Crystal	Functional	Shortest distance to an Co atom at the transition state of the lowest-barrier hop [angstrom]	Height above the topmost atom of the clean surface at the saddle point of the lowest-barrier hop [angstrom]	Bader charge at the saddle point of the lowest-barrier hop [e]	Unsigned Hirshfeld spin moment of the adatom in the transition state for the easiest hop [Bohr magnetons]
one adsorbed Au atom on an Co(0001) substrate	RPBE	2.54	2.17	-0.33	0.09